According to r2SCAN molecular dynamics, the recoil ejection of SiCl from the surface of Cl/Si(100) at a coverage of 5.1 nm⁻² (substrate initially bare with p(2×2) buckled dimers) (9.406 eV center-of-mass recoil of SiCl along the outward normal, with its Si atom 1.94 Å below the highest atom and 3 Si-Si bonds to the substrate, cell area 1.18 nm², T = 0 K, one trajectory) has a maximum restoring force on SiCl of 4.67 eV/Å, a SiCl rise at max. force of 1.09 Å, an angle of departure from the surface normal as the recoiling SiCl comes clear of 24 °, an E_∥ of SiCl as it clears the surface of 0.13 eV, a rovibrational kinetic energy of SiCl as it clears the surface of 0.55 eV and an E_k(slab) when the SiCl gets clear of the surface of 0.91 eV.